1. PaBO4 (I41/amd): HSE06 theoretical direct gap Eg^dir 4.38 eV, theoretical SOC-corrected band gap 4.23 eV
2. yttrium molybdate (Y2Mo3O12) (C2/c): HSE06 theoretical direct gap Eg^dir 4.68 eV
3. PbZn11Te8Se4 (P1): HSE06 theoretical direct gap Eg^dir 2.19 eV
4. thallium hexafluoroantimonate (TlSbF6) (R-3): HSE06 theoretical direct gap Eg^dir 5.89 eV
5. Ca3AlN3 (P21/c): HSE06 theoretical direct gap Eg^dir 3.84 eV
6. Li2CuAlSiS5 (C2221): HSE06 theoretical direct gap Eg^dir 2.91 eV, D_calc 2.55 g/cm³
7. KCuSc2S4 (Cmcm): HSE06 theoretical direct gap Eg^dir 1.92 eV, D_calc 3.28 g/cm³, formation energy ΔEcp relative to the most competing phases 19 meV/atom
8. TiWFe4Al2 (P4/mmm): r²SCANh theoretical direct gap Eg^dir 0.98 eV, theoretical SOC-corrected band gap 0.68 eV, D_calc 8.85 g/cm³, formation energy ΔEcp relative to the most competing phases 138 meV/atom